First-principles data

r²SCAN shifted to the HSE06 gap predicts that K2ZnSnF6 (R-3) has a refractive index at 589 nm (E ⊥ c) of 1.66 and a refractive index along the c axis at 589 nm of 1.67.